Calculated properties

Compound	Symmetry	System	observed	Method	Remark	Result
Ni4CuIn	F-43m	neutral In vacancy, 24-atom cell, from the pure elements	-	SevenNet-0 (machine-learned potential)	not the ground state	defect formation energy 2.6 eV
trirutile NiTa2O6	-	-	a = 4.722, c = 9.15 Å (trirutile)	r²SCAN	-	lattice constant a 4.731 Å; lattice constant c 9.102 Å
Cd2HgSSe2 (100)	Cmc21	12.8 Å film	-	r2SCAN+D3(BJ)-ATM	-	electron affinity 4.5 eV
SrCoGa5	P4/mmm	Ge substitutional on Ga (12-fold site), 1 in 20	-	r²SCAN	-	density of states within about 0.4 eV of the Fermi level 0.367 states/eV per atom
Pt2Si	P31m	-	-	GGA-PBEsol	-	lattice constant a 6.483 Å; lattice constant c 3.553 Å
In8GaBi2 (010)	Immm	8.0 Å film	-	HSE	-	work function 3.9 eV
Ti2IrRh9	P4/mmm	neutral Rh vacancy (site 2 of 4), 48-atom cell, from the pure elements	-	PET-OMat-S (machine-learned potential)	-	defect formation energy 2.5 eV
Ta2IrRu5Si4	I4/mmm	-	-	MACE-MPA-0 (machine-learned potential)	-	shear modulus (Hill average) 95.57 GPa; Young's modulus (Hill average) 257.9 GPa; highest zone-centre vibration of the computed cell 394.9 cm⁻¹; energy of mixing from TaRu3Si2 and TaIr3Si2 in the P4/mmm structure 5.151 meV/atom; Poisson's ratio (Hill average) 0.349; longitudinal speed of sound in a polycrystal 5.926 km/s
Bi2AsTe (10-10)	R-3m	5.2 Å film	-	v2-sregTM	doubtful	density of states within about 0.2 eV of the Fermi level 0.262 states/eV per atom
Ba2Mn3As2O2	I4/mmm	-	-	TM	not the ground state	net moment 0.8 μB/atom
UCuBi2	P4/nmm	(100) surface, 6.8 Å film	-	HISS	not the ground state	net moment 0.7 μB/atom
Sc8SeS5	Immm	-	-	MACE-MPA-0 (machine-learned potential)	-	bulk modulus 79 GPa
Ba2CaTi3F18	Immm	-	-	GGA-PBEsol	-	energy of mixing from BaTiF6 and CaTiF6 in the Fm-3m structure 11.76 meV/atom
Fe3Co2Pt3Ni4	Pm	-	-	GGA-PBEsol	-	lattice constant a 5.162 Å; lattice constant b 3.600 Å; lattice constant c 8.141 Å
Cd3SnTe4	I-42m	neutral Sn vacancy, 32-atom cell	-	HSE	doubtful	theoretical widest gap near the Fermi level 0.685 eV; net spin moment of the cell 0.500 μB; largest spin moment on one atom 0.072 μB
Ga4Se3S	Cm	sheet, 1 layer	-	r2SCAN+D4	doubtful	ionization energy 6.2 eV
Hf3ZrTiN5	R3m	S substitutional on N (site 2 of 5), 1 in 20	-	r²SCAN	-	density of states within about 0.4 eV of the Fermi level 0.328 states/eV per atom
Ni3Ge2	R-3m	(10-11) surface, 8.3 Å film	-	HSE	-	theoretical band gap 0.0 eV
Mg3Zn5S5Se3	Pm	In substituting for Zn (site 4 of 5), 1 in 10	-	BLYP	doubtful: it includes the strain energy of another functional's geometry	substitution energy 1.6 eV
SnAsTe3	R3m	-	-	r2SCAN+rVV10	-	density of states within about 0.2 eV of the Fermi level 0.442 states/eV per atom
SnCuCr4Se8	I-4m2	Te substituting for Se (next to 3 Cr and 1 Cu), 1 in 16	-	GGA-PBEsol	-	lattice constant a 7.484 Å; lattice constant c 10.59 Å; mean distance from the doped site to its 4 nearest neighbours 2.629 Å; change in volume per atom 1.351 %
Ti2RuCoSi2 (100)	Pmn21	7.6 Å film	-	r²SCAN	-	density of states within about 0.2 eV of the Fermi level 0.759 states/eV per atom
SrIr4In6 (001)	I-42m	5.0 Å film	-	r²SCAN	-	work function 4.4 eV
YSeO3F	P21/c	Ga substituting for Se, 1 in 4	-	HSE12	-	theoretical widest gap near the Fermi level 4.128 eV; theoretical gap between filled and empty levels 2.003 eV; net spin moment of the cell 1 μB; largest spin moment on one atom 0.289 μB
LaPd4In2	I4/mmm	-	-	GGA-PBEsol	-	energy of formation -0.7 eV/atom
MnPdP (100)	P4/nmm	9.1 Å film	-	HSE	doubtful: it includes the strain energy of another functional's geometry	surface energy 0.3 J/m2
Y2Pd3ZnSi4	P-4m2	Ag substitutional on Pd (4-fold site), 1 in 12	-	GGA-PBEsol	-	substitution energy 1.4 eV
BaY3Ru	P63/mmc	neutral Ru vacancy, 30-atom cell	-	r²SCAN	-	density of states within about 0.4 eV of the Fermi level 1.005 states/eV per atom
orthorhombic PtSi (110)	-	6.1 Å film	-	HSE	-	density of states within about 0.2 eV of the Fermi level 0.297 states/eV per atom
CeIr2Ge2 (100)	P4/nmm	6.3 Å film	-	GGA-PBEsol	doubtful: the cell's symmetry or starting geometry may have kept it from a lower structure	density of states within about 0.2 eV of the Fermi level 1.752 states/eV per atom; spin polarisation near the Fermi level 53.36 %; largest spin moment on one atom 0.735 μB
K2CdSiTe4	-	(100) film, about 13 Å thick (on the ordered crystal's own axes)	-	HSE	-	ionization energy 5.8 eV
In3Te2	-	(11-20) film, about 9 Å thick, with Sc for the outermost In	-	r²SCAN	-	electron affinity 3.6 eV